DFT results

r²SCAN+D4 run on C16H30Si2 [#2], P = 1 GPa finished: hole mass (harmonic mean over directions) = 2.637 m_e
r²SCAN+D3(BJ) run on Hf2Sn2S5Se3 [#6] (remark: doubtful: the gap is so narrow that the bands may be inverted) finished: hole mass (harmonic mean over directions) = 0.496 m_e
BLYP+D3 run on ordered Sr0.5Ca0.5S2 [#125] finished: hole mass (harmonic mean over directions) = 0.481 m_e
r²SCAN+rVV10 run on CoTeCl [P-1], on the lattice of CoSeCl (remark: doubtful) finished: hole mass (harmonic mean over directions) = 1.307 m_e
MS2 run on ZnAl4As4S [#160], under biaxial strain of -3.6% in the (0001) plane finished: hole mass (harmonic mean over directions) = 0.368 m_e
r²SCAN+rVV10 run on C14H8Se2 [#14], under biaxial strain of -1% in the (100) plane finished: hole mass (harmonic mean over directions) = 3.634 m_e
DFT-r2SCAN run on Li2SnF6 [R3], on the lattice of Li2PbF6 (remark: doubtful) finished: hole mass (harmonic mean over directions) = 7.294 m_e
TASK run on Hf2Sn3S4Se6 [#156], under biaxial strain of +1.5% in the (0001) plane, other dimensions fixed finished: hole mass (harmonic mean over directions) = 0.354 m_e
mTASK run on Cs2HgSe2 [C2/m] finished: hole mass (harmonic mean over directions) = 0.983 m_e
DFT (LDA) run on ZnTlGaSe2Te2 [#5] (remark: doubtful: the gap is so narrow that the bands may be inverted) finished: hole mass (harmonic mean over directions) = 0.111 m_e
DFT-r2SCAN run on SrAuSeF [#129] finished: hole mass (harmonic mean over directions) = 0.570 m_e
TASK run on Ca3ScNP2 [#71] finished: hole mass (harmonic mean over directions) = 0.324 m_e